Computed values

| Formula | Case | Functional | Remark | Result |
|---|---|---|---|---|
| gas-phase reaction VCl3I → VCl3 + I | - | PBE0-D3(BJ) | - | bond dissociation enthalpy, ΔH_298 159.5 kJ mol⁻¹; reaction entropy change at 298 K, 1 bar 132 J/(mol K) |
| dried amorphous SiO2, with strained, exposed Si and 1.4 free OH per nm² | reaction SiH3Me → SiCH5* + H* (SiH3Me = methylsilane), 1.45 nm² cell | ωB97M-V//r²SCAN+rVV10 | r2SCAN+rVV10 missed its lab check on barriers; one patch of a glass that a learned potential made; the slab has a lower form | reaction barrier from the adsorbed state 0.48 eV; transition-state energy referenced to the reactants at infinite separation 0.02 eV |